First-principles data

| formula | space group | theory | remark | result |
|---|---|---|---|---|
| Bi2Ge3Te6 | No. 160 | r²SCAN + SOC | The undoped crystal's own electrons and holes change the coefficient by 10 μV/K or more up to 10²⁰ per cm³ at 300 K, up to 10²⁰ at 600 K and up to 10²⁰ at 900 K, and the second set's often at heavier doping and lower temperature too. Those values, of which some even have their sign reversed, hang on the overlap, and on giving electrons and holes the same relaxation time. r2SCAN can close a real gap. HSE06 gives these bands no gap | intrinsic S at T = 300 K (DOS scattering model) 11 μV/K; intrinsic S at T = 600 K (DOS scattering model) 22 μV/K; intrinsic S at T = 900 K (DOS scattering model) 29 μV/K |
| Ti3SnO8 | No. 3 | r2SCAN | - | linear strain along a (%) per 1% increase in volume 0.30; relative change in lattice constant b (%) for a volume expansion of 1% 0.42; % change in c per 1% change in cell volume 0.28 |